Calculated properties

Task: estimate the HSE06+D3(BJ) result for tantalum substituting for germanium (Ta_Ge) in GeS₂ [P4₂/nmc] (1 of 8 replaced) (remark: doubtful).
Answer: calculated widest band gap in the vicinity of the Fermi level 0.628 eV, total spin magnetic moment of the cell 0.500 Bohr magnetons and maximum site-projected spin moment 0.260 Bohr magnetons
Measurements on undoped GeS2 (amorphous) find an optical gap of 3.07 eV.

Task: estimate the HISS result for carbon substituting for oxygen (C_O) (site 3 of 3) in In₂O₇Si₂ [C2/m] (1 of 28 replaced) (remark: doubtful: the cell isn't fully relaxed).
Answer: calculated widest band gap in the vicinity of the Fermi level 3.699 eV, calculated energy of the lowest unoccupied state relative to the highest occupied state 3.699 eV, total spin magnetic moment of the cell 2 Bohr magnetons and maximum site-projected spin moment 0.980 Bohr magnetons